[r2SCAN] MgCoCuO4 (Imma): largest spin moment on one atom = 0.999 μB